DFT results

[r²SCAN+D3(BJ)] TiGeTe4 (Cmc21, #36): average volume per atom = 28.1 Å3/atom
[BEEF-vdW] MnPdAu4Ni6 intermetallic (Pmm2, #25): magnetization M = 0.54 μB per atom
[HSE06] hafnium phosphide Hf3P (Cmcm, #63), (010)-oriented surface, slab thickness = 10.2 Å: work function φ = 4.03 eV
[HSE06] InGa3Al2N6 (C2), (100) surface, 9.6 Å film: CBM depth below vacuum = 3.72 eV
[HSE06] Hg2Zn2SeTe3 (P3m1), (11-20) surface, 8.7 Å film: calculated E_gap = 1.86 eV
[r2SCAN] Ag9Al2Sn (P4/mmm), neutral Ag vacancy (site 2 of 4), 24-atom cell: N(E) within ~0.4 eV of E_F = 0.307 states/eV per atom
[PBEsol] palladium oxide Pd5O8 (F-43m, #216) (remark: doubtful: the gap is so narrow that the bands may be inverted): hole effective mass (harmonic mean over directions) = 2.744 mₑ
[PET-OMAD-S (machine-learned potential)] Sc3Cu4Sn2 intermetallic (P31m, #157), v_Cu^0 (6-fold site), pure-element reservoirs, 27-atom supercell: defect formation enthalpy ΔH_f = 1.38 eV
[HSE06] barium silver arsenide BaAg4As2 (P42/mnm, #136), S_As, on 1 of 8 sublattice sites: energy of substitution = -0.63 eV
[vdW-DF] Cd5S4Se(11-20) surface (R-3m, #166), slab thickness = 7.7 Å (remark: doubtful: it includes the strain energy of another functional's geometry): surface formation energy = 0.57 J/m^2
[HSEsol] Y8As4P3S (R-3m, #166), As_P^0, 32-atom supercell: N(E) within ~0.4 eV of E_F = 0.147 states/eV per atom
[r2SCAN] Sc3RuAl3Sn2 (P-62m), W substituting for Sc, 1 in 9: energy of substitution = 3.51 eV
[r2SCAN] La2Pt6Zn intermetallic (P-3m1, #164): unit cell dimension a = 5.674 Å, c lattice constant = 6.144 Å, density ρ = 14.68 g/cm3, average nearest-neighbour interatomic distance = 2.658 Å, mean separation ⟨d⟩ between platinum and its 9 closest neighbors = 2.842 Å
[r²SCAN+SOC] Ti3Rh intermetallic (Cmcm, #63), (001)-oriented surface, slab thickness = 13.1 Å: work function φ = 4.23 eV
[PBEsol] W2TiSi2C5 (P3m1, #156), v_Si^0 (site 1 of 2), pure-element reservoirs, 40-atom supercell: defect formation enthalpy ΔH_f = 4.86 eV
[SevenNet-0 (machine-learned potential)] Mg2Zn2SnSiO8 (C2/m, #12): ΔE_f = -2.07 eV/atom
[r2SCAN] Nb2W4C3N3 (P3m1, #156): unit cell dimension a = 2.930 Å, c lattice constant = 17.18 Å
[WC] lead palladium oxide Pb3PdO4 (I4/mmm, #139): ΔE_f = -0.82 eV/atom
[PBEsol] Th2N2Se (P-3m1, #164): average volume per atom = 19.7 Å3/atom
[r²SCAN+rVV10] scandium rhodium aluminum silicide Sc3RhAl3Si2 (P-62m, #189), (10-10)-oriented surface, slab thickness = 5.7 Å: surface formation energy = 1.77 J/m^2
[LDA] TiPdNi4 intermetallic (F-43m, #216), v_Pd^0, pure-element reservoirs, 24-atom supercell (remark: doubtful: it includes the strain energy of another functional's geometry): defect formation enthalpy ΔH_f = 2.74 eV
[r2SCAN] AgAsS (Pnma, #62), v_S^0, pure-element reservoirs, 48-atom supercell: defect formation enthalpy ΔH_f = 1.01 eV
[rev-vdW-DF2] RhCu4Zn5 intermetallic (P4/mmm, #123), (110)-oriented surface, slab thickness = 8.3 Å: N(E) within ~0.2 eV of E_F = 0.389 states/eV per atom
[HSE06] SnGe4 (C2/m), In substituting for Sn, 1 in 6: N(E) within ~0.4 eV of E_F = 0.072 states/eV per atom